Computed values

optB88-vdW predicts that the (100) surface of WAl2 (space group Cmmm) (7.3 Å film) has a near-Fermi-level density of states (DOS, window half-width ≈ 0.2 eV) of 0.748 states/eV per atom.